Computed values

r2SCAN shifted to the HSE06 gap gives HgCd(SCN)4 [I-4] a direct absorption onset at α = 1 μm⁻¹ of 3.79 eV, a theoretical blueshift of the absorption onset from the bandgap of 0.19 eV, a direct absorption onset at α = 10 μm⁻¹ of 3.89 eV, a direct absorption coefficient at 589 nm of 0.00 per μm and a η_max of an ideal 0.5 μm thick solar cell (direct transitions only) of 0.3 %.

r2SCAN shifted to the HSE06 gap predicts that orthorhombic potassium methanoate [Cmcm] has a direct absorption onset at α = 1 μm⁻¹ of 6.96 eV, a theoretical blueshift of the absorption onset from the bandgap of 0.84 eV, a direct absorption onset at α = 10 μm⁻¹ of 7.41 eV, a direct absorption coefficient at 589 nm of 0.00 per μm and a η_max of an ideal 0.5 μm thick solar cell (direct transitions only) of 0.0 %.

r2SCAN shifted to the HSE06 gap gives rhombohedral Na4Pm3YS8 (sodium promethium yttrium sulfide) [R-3m] (remark: 4f levels left out) a direct absorption onset at α = 1 μm⁻¹ of 3.74 eV, a theoretical blueshift of the absorption onset from the bandgap of 0.64 eV, a direct absorption onset at α = 10 μm⁻¹ of 3.84 eV, a direct absorption coefficient at 589 nm of 0.00 per μm and a η_max of an ideal 0.5 μm thick solar cell (direct transitions only) of 0.6 %.

r2SCAN+rVV10 shifted to the HSE06 gap predicts that triclinic C13H20Br2N4Ni [P-1] has a direct absorption onset at α = 1 μm⁻¹ of 3.91 eV, a theoretical blueshift of the absorption onset from the bandgap of 0.38 eV, a direct absorption onset at α = 10 μm⁻¹ of 5.88 eV, a direct absorption coefficient at 589 nm of 0.00 per μm and a η_max of an ideal 0.5 μm thick solar cell (direct transitions only) of 0.2 %.

r2SCAN shifted to the HSE06 gap + SOC predicts that monoclinic PbLuF5 (lead lutetium fluoride) [C2/c] has a direct absorption onset at α = 1 μm⁻¹ of 6.03 eV, a theoretical blueshift of the absorption onset from the bandgap of 0.16 eV, a direct absorption onset at α = 10 μm⁻¹ of 6.32 eV, a direct absorption coefficient at 589 nm of 0.00 per μm and a η_max of an ideal 0.5 μm thick solar cell (direct transitions only) of 0.0 %.

r2SCAN+U shifted to the HSE06 gap gives triclinic YNiF6 (yttrium nickel fluoride) [P-1] a direct absorption onset at α = 1 μm⁻¹ of 3.17 eV, a theoretical blueshift of the absorption onset from the bandgap of 0.17 eV, a direct absorption onset at α = 10 μm⁻¹ of 4.45 eV, a direct absorption coefficient at 589 nm of 0.00 per μm and a η_max of an ideal 0.5 μm thick solar cell (direct transitions only) of 2.0 %.

r2SCAN shifted to the HSE06 gap gives Ba2CaO2Cl2 [I4/mmm] a direct absorption onset at α = 1 μm⁻¹ of 5.89 eV, a theoretical blueshift of the absorption onset from the bandgap of 1.25 eV, a direct absorption onset at α = 10 μm⁻¹ of 6.19 eV, a direct absorption coefficient at 589 nm of 0.00 per μm and a η_max of an ideal 0.5 μm thick solar cell (direct transitions only) of 0.0 %.

r2SCAN+rVV10 shifted to the HSE06 gap gives monoclinic C12H12I2N2Zn [C2/c] a direct absorption onset at α = 1 μm⁻¹ of 3.35 eV, a theoretical blueshift of the absorption onset from the bandgap of 0.04 eV, a direct absorption onset at α = 10 μm⁻¹ of 4.04 eV, a direct absorption coefficient at 589 nm of 0.00 per μm and a η_max of an ideal 0.5 μm thick solar cell (direct transitions only) of 1.9 %.

r2SCAN shifted to the HSE06 gap predicts that OII-hafnium(IV) oxide has a direct absorption onset at α = 1 μm⁻¹ of 5.89 eV, a theoretical blueshift of the absorption onset from the bandgap of 0.91 eV, a direct absorption onset at α = 10 μm⁻¹ of 6.62 eV, a direct absorption coefficient at 589 nm of 0.00 per μm and a η_max of an ideal 0.5 μm thick solar cell (direct transitions only) of 0.0 %.

r2SCAN+rVV10 shifted to the HSE06 gap predicts that monoclinic NaAgZn2Cl6 (sodium silver zinc chloride) [C2/c] has a direct absorption onset at α = 1 μm⁻¹ of 4.88 eV, a theoretical blueshift of the absorption onset from the bandgap of 0.73 eV, a direct absorption onset at α = 10 μm⁻¹ of 5.77 eV, a direct absorption coefficient at 589 nm of 0.00 per μm and a η_max of an ideal 0.5 μm thick solar cell (direct transitions only) of 0.0 %.

r2SCAN+U shifted to the HSE06 gap predicts that monoclinic Na2CdUBr8 (sodium cadmium uranium bromide) [P2/m] has a direct absorption onset at α = 1 μm⁻¹ of 3.46 eV, a theoretical blueshift of the absorption onset from the bandgap of 0.45 eV, a direct absorption onset at α = 10 μm⁻¹ of 4.69 eV, a direct absorption coefficient at 589 nm of 0.00 per μm and a η_max of an ideal 0.5 μm thick solar cell (direct transitions only) of 1.6 %.

r2SCAN shifted to the HSE06 gap + SOC predicts that tetragonal Li2BaPa2O7 (lithium barium protactinium oxide) [I4/mmm] has a direct absorption onset at α = 1 μm⁻¹ of 5.03 eV, a theoretical blueshift of the absorption onset from the bandgap of 0.51 eV, a direct absorption onset at α = 10 μm⁻¹ of 5.85 eV, a direct absorption coefficient at 589 nm of 0.00 per μm and a η_max of an ideal 0.5 μm thick solar cell (direct transitions only) of 0.0 %.